Calculated properties

Calculations on the Ca_Ge defect in rutile germanium dioxide (atoms exchanged with reservoirs of the pure elements) with r²SCAN with HSE06 band edges (remark: not checked against measurements) yield an E_form (EF at midgap) of 1.72 eV and a defect charge state q (EF at midgap) of -2 e. Calculations on the Hf_Al defect in ordered Ga0.25Al0.75P (space group P-43m) (atomically ordered alloy, each species in equilibrium with its pure elemental phase) with HSE06 (remark: a hybrid suits this metal reservoir poorly; not checked against measurements) yield an E_form (EF at midgap) of 0.80 eV, a defect charge state q (EF at midgap) of 1 e, a formation energy in the +1 charge state with the Fermi level at the valence band maximum of -0.36 eV and a formation energy in the 0 charge state with the Fermi level at the valence band maximum of 1.49 eV. Calculations on the Rh_B defect in zinc-blende boron phosphide (space group F-43m) (atoms exchanged with reservoirs of the pure elements) with rev-vdW-DF2 with HSE06 band edges (remark: not converged with the cell's size; not checked against measurements) yield an E_form (EF at midgap) of 3.07 eV and a defect charge state q (EF at midgap) of 0.00 e. With rev-vdW-DF2 with HSE06 band edges, we obtain for the As_Mg defect in ordered Mg0.75Cd0.25Te (space group P-43m) (atomically ordered alloy, each species in equilibrium with its pure elemental phase) (remark: not checked against measurements) an E_form (EF at midgap) of 2.96 eV and a defect charge state q (EF at midgap) of 1 e.